DFT results

Calculations on GeSi4C4Sn (I-4, tetragonal) with r²SCAN+D3(BJ) yield an effective mass of electrons of 0.28 m_0.
Calculations on ZnCd4Se2Te3 (Cm, monoclinic) (in the ZnHg4Se2Te3 lattice) with revTPSS yield a theoretical lowest direct band-gap energy E_dir of 0.538 eV.
With DFT (LDA), we obtain for La2BiAs (P4/mmm) (at 2 GPa) an electronic density of states near the Fermi level (within about 0.2 eV) of 0.114 states/eV per atom.
Calculations on Cd5MgSe4Te2 (P3m1, trigonal) (uniaxial [11-20] strain of +0.8%) with DFT-HSE06 yield an average strain perpendicular to the loading direction of -0.272 %.
Calculations on W2Mn4GeSi (P4/mmm, tetragonal) with HSE12 yield a B_0 of 289 GPa.
Calculations on Ta2Ru5Co (P4/mmm, tetragonal) with vdW-DF2 yield an electronic density of states near the Fermi level (within about 0.2 eV) of 1.165 states/eV per atom.
With rVV10, we obtain for C18H10Cl2P2O4 (P2_1/c, monoclinic) (remark: without LO-TO splitting) a highest optical phonon frequency at Γ of 3246 1/cm.
Calculations on CaIn2Te4 (I422) with DFT-HSE06 yield a heat of formation of -0.8 eV per atom.
With PBEsol+D3(BJ), we obtain for BaHgSn (P6_3/mmc, hexagonal) (remark: doubtful: it includes the strain energy of another functional's geometry) a heat of formation of -0.6 eV per atom.
With N12-SX, we obtain for InGa2BSb4 (P-4m2, tetragonal) a theoretical band-gap energy of 0.3 eV.
With DFT-PBEsol, we obtain for Bi3SbS3 (P2_1/m, monoclinic) a heat of formation of -0.2 eV per atom.
Calculations on TaCu2In (P4/mmm, tetragonal) with PET-OMat-S (machine-learned potential) yield a wavenumber of the lowest-lying optical phonon at the Brillouin zone centre (negative if imaginary) of 85.98 1/cm.